First-principles data

DD-PBE0 on HSE06 geometries predicts that a nitrogen–copper defect pair (N(O)–Cuᵢ) in baddeleyite-type hafnium(IV) oxide (charge +1, spin 1/2, on the O site with 3 Hf at a mean 2.08 Å, about C1 symmetry, nucleus: Cu with 1 N at 1.90 Å, 3 O at 1.94 to 1.95 Å and 2 Hf at 2.52 to 2.54 Å, part of the defect and with the most spin) has a net spin on the atom (in its Voronoi cell) of 0.564 electrons.
r2SCAN on HSE06 geometries gives chlorine in an interstitial position (Clᵢ) in elemental silicon (charge 0, spin 1/2, about C2 symmetry, nucleus: Si with 4 Si at 2.34 to 2.36 Å, 5.43 Å from the atom with the most spin, mean of 2 alike) (remark: the cell is far too small for this state; sensitive to the k-mesh) a net spin on the atom (in its Voronoi cell) of 0.010 electrons.
r2SCAN on HSE06 geometries gives substitutional iron on the silicon site (Fe(Si)) in 3C-carborundum (space group F4̄3m) (3C polytype, charge 0, spin 2, about C3v symmetry, nucleus: Si with 4 C at 1.86 to 1.89 Å, 3.09 Å from the atom with the most spin, mean of 6 alike) (remark: may be spin-contaminated) a net spin on the atom (in its Voronoi cell) of 0.023 electrons.